Al_B in hexagonal BN was studied in r²SCAN (remark: some electrons of Al_B(-2) may be the host's own), where its (0/2-) thermodynamic transition level above the valence band edge equals 4.59 eV.

Within r2SCAN+rVV10 with HSE06 band edges, V_S in WMoSe2S2 (space group P-6m2) (in the growth that favours it most) (remark: further charges may be stable) is found to have a formation energy at the VBM for charge state 0 of 2.27 eV, a formation energy at the VBM for charge state -1 of 3.28 eV and a formation energy at the VBM for charge state -2 of 5.12 eV.

The V_Al–Zn_Al center in alpha-Al2O3 was studied in PBE0 (remark: Zn_Al–v_Al(-4) may not be converged; Zn_Al–v_Al can rearrange into a lower defect), where its (3-/4-) thermodynamic transition level above the valence band edge equals 3.00 eV.

Within r2SCAN+rVV10, the (011) surface of Pb(AsF6)F (space group P-1) (ending in PbF over F) is found to have a specific surface energy of 0.34 J/m².

A (0001) slab of Sc6Mg3O (space group R-3m) (half a plane of O termination above 3 Sc) was studied in r²SCAN, where its isotropic part of the surface stress tensor (positive for tension) equals 0.0 N/m.

Within r2SCAN with HSE06 band edges, V_Ba in Ba2BN2F (space group Pnma) (site 4c at 0.18 0.25 0.51, in the growth that favours it most) is found to have a formation energy (EF = Eg/2) of 3.02 eV.

GdPuBr6 (space group C2) was studied in r2SCAN+rVV10, where its E_exfol equals 9.9 meV/Å^2, its energy cost per atom of exfoliating a layer equals 56 meV atom⁻¹ and its monolayer E_vac − E_VBM equals 6.09 eV.

Within r²SCAN, a (110) slab of rock-salt ScAs (ScAs termination above ScAs) is found to have a vertical relaxation of surface scandium (negative towards the centre of the slab) of -0.22 angstrom and a vertical relaxation of surface arsenic (negative towards the centre of the slab) of 0.12 angstrom.